DFT results

formula & space group & case & functional & remark & Seebeck coefficient at 600 K and a carrier concentration of 1e+18 cm⁻³ [μV K⁻¹] & Seebeck coefficient at 600 K and a carrier concentration of 1e+19 cm⁻³ [μV K⁻¹] & Seebeck coefficient at 600 K and a carrier concentration of 1e+20 cm⁻³ [μV K⁻¹] \\
\hline
tetragonal Ca₄Bi₂O & I4/mmm & mobile electrons & r²SCAN + spin-orbit coupling & The undoped crystal's own electrons and holes change the coefficient by 10 μV/K or more up to 10¹⁸ per cm³ at 900 K, and the second set's often at heavier doping and lower temperature too. Those values hang on the gap, and on giving electrons and holes the same relaxation time. r2SCAN usually makes a gap too narrow. HSE06 gives these bands a gap of 0.87 eV & -440 & -251 & -106 \\